First-principles data

## TiTaNbC$_{3}$ (space group I4mm, No. 107), (110) surface plane, 8.9 Å film
DFT-PBEsol results
work function: 3.84 eV

## In, (10$\bar{1}$1)-oriented slab, about 12 Å thick
PBE+rVV10L results
work function: 3.72 eV

## CsCl-type YCu, (110) surface plane, 14.5 Å film
DFT-r2SCAN results
work function: 3.25 eV

## Ca$_{2}$CuO$_{2}$Cl$_{2}$ (space group I4/mmm, No. 139), (100) surface plane, 9.5 Å film
DFT (LDA) results
work function: 4.75 eV

## Ca$_{2}$N, (11$\bar{2}$0)-oriented slab, about 9 Å thick, with Sr for the outermost Ca
DFT-PBE results
work function: 2.01 eV

## fluorite-type AuIn$_{2}$, (110) surface plane, 4.6 Å film
DFT-r2SCAN results
work function: 4.22 eV

## SiC (space group R$\bar{3}$m, No. 166), (11$\bar{2}$0) surface plane, 10.8 Å film
DFT-r2SCAN results
work function: 4.90 eV
experimental value: SiC (4H, P63mc): work function = 4.5 eV

## Fe$_{3}$Co (space group Cmmm, No. 65), (010) surface plane, 4.0 Å film
DFT-PBEsol results
work function: 4.87 eV

## Au, (110)-oriented slab, about 13 Å thick
DFT-PBE results
work function: 4.96 eV

## PtAu (space group P4/mmm, No. 123), (110) surface plane, 12.1 Å film
DFT-PBE results
work function: 5.49 eV

## Ta3SeS5, sheet
DFT-PBEsol results
remark: doubtful
work function: 4.98 eV

## Pt$_{3}$Au$_{2}$Cu (space group C2/m, No. 12), (100) surface plane, 12.9 Å film
BLYP results
work function: 4.92 eV

## TiNbRu$_{2}$ (space group P4/mmm, No. 123), (110) surface plane, 8.6 Å film
DFT-PBE results
work function: 4.56 eV

## Li$_{2}$AgSn$_{2}$, (001)-oriented slab, about 10 Å thick (on the ordered crystal's own axes)
DFT-PBEsol results
work function: 3.97 eV

## Lu2Pd2In (space group P4/mbm), (100) surface, 7.5 Å film
optB86b-vdW results
work function: 3.60 eV

## CoP, (100)-oriented slab, about 8 Å thick
rSCAN results
work function: 5.30 eV